Computed values

At the r2SCAN with a full core hole level, an O atom (neighbours Ga at 1.85 Å (which has 4 O), Zn at 1.98 Å (4 O), Zn at 2.00 Å (4 O), Zn at 2.29 Å (4 O); 2.15 Å from the defect) at an O vacancy (charge +2; the missing O was bonded to 1 Ga and 2 Zn; nearest metals Zn at 1.9 Å, Zn at 2.0 Å, Ga at 2.2 Å, Zn at 3.3 Å and Ga at 3.5 Å) in InGaZnO$_{4}$ (amorphous, low density, 5.24 g/cm³) (remark: such values missed their lab check; a learned potential made the glass) shows an E$_{onset}$(with defect) − E$_{onset}$(without defect) for the same atom's O K-edge absorption of 0.22 eV and a shift of the intensity-weighted mean energy of the O K-edge absorption vs. the same atom with the defect absent of 0.10 eV.